{"formula": "hexagonal Cu2Ni5Ru", "sg": "P-6m2", "xc": "GAM", "density of electronic states g(E) within roughly 0.2 eV on either side of the Fermi level [states/eV per atom]": 1.606, "spin polarisation near the Fermi level [%]": -71.05, "largest on-site spin moment [Bohr magnetons]": 0.735}
{"formula": "rhombohedral CSi4Sn3", "sg": "R3m", "case": "pressurized to 3 GPa", "xc": "MS1", "density of electronic states g(E) within roughly 0.2 eV on either side of the Fermi level [states/eV per atom]": 0.114}
{"formula": "tetragonal Al2CaGePd", "sg": "I4mm", "xc": "optB88-vdW", "density of electronic states g(E) within roughly 0.2 eV on either side of the Fermi level [states/eV per atom]": 0.251}
{"formula": "hexagonal CoLa", "sg": "P6_3/mmc", "case": "(0001) plane strained biaxially by +1%, remaining dimensions unchanged", "xc": "r²SCAN", "density of electronic states g(E) within roughly 0.2 eV on either side of the Fermi level [states/eV per atom]": 0.604, "average v_F [10⁵ m/s]": 4.307, "spin polarisation near the Fermi level [%]": 17.13, "largest on-site spin moment [Bohr magnetons]": 1.242}
{"formula": "hexagonal Pt2Sn3", "sg": "P6_3/mmc", "xc": "DFT-LDA", "density of electronic states g(E) within roughly 0.2 eV on either side of the Fermi level [states/eV per atom]": 0.351}
{"formula": "tetragonal AlTa", "sg": "P4/mmm", "xc": "DFT-LDA", "density of electronic states g(E) within roughly 0.2 eV on either side of the Fermi level [states/eV per atom]": 0.395, "average v_F [10⁵ m/s]": 5.654}
{"formula": "cubic Mn3Pt", "sg": "Pm-3n", "case": "UUD spin structure", "xc": "BLYP", "density of electronic states g(E) within roughly 0.2 eV on either side of the Fermi level [states/eV per atom]": 1.297, "spin polarisation near the Fermi level [%]": 19.19, "largest on-site spin moment [Bohr magnetons]": 2.292, "observed": "Mn3Pt (phase not stated): ordered moment 3 μB (for Mn, triangular structure, neutron diffraction)"}
{"formula": "tetragonal Cu2LuMg", "sg": "P4/mmm", "xc": "WC", "density of electronic states g(E) within roughly 0.2 eV on either side of the Fermi level [states/eV per atom]": 0.488, "average v_F [10⁵ m/s]": 6.141, "structural energy difference relative to the Fm-3m form [meV atom⁻¹]": 35.47}
{"formula": "trigonal In3Rh2", "sg": "P-3m1", "xc": "GGA-PBEsol", "density of electronic states g(E) within roughly 0.2 eV on either side of the Fermi level [states/eV per atom]": 0.643, "polycrystalline shear modulus in the Voigt-Reuss-Hill approximation [GPa]": 48.23, "aggregate Young's modulus Y (VRH) [GPa]": 129.0, "elastic constant C11 [GPa]": 197.4, "elastic constant C12 [GPa]": 101.1, "elastic constant C13 [GPa]": 86.29}
{"formula": "Zr3Se5Te", "sg": "R3", "case": "-4.5% biaxial strain in the (0001) plane, other dimensions held", "xc": "HSE06+D3(BJ)", "density of electronic states g(E) within roughly 0.2 eV on either side of the Fermi level [states/eV per atom]": 0.041}
{"formula": "monoclinic AuNiS2", "sg": "C2/c", "xc": "vdW-DF2", "density of electronic states g(E) within roughly 0.2 eV on either side of the Fermi level [states/eV per atom]": 0.483}
{"formula": "trigonal In6PtRh2", "sg": "P-3m1", "xc": "SCAN", "density of electronic states g(E) within roughly 0.2 eV on either side of the Fermi level [states/eV per atom]": 0.482}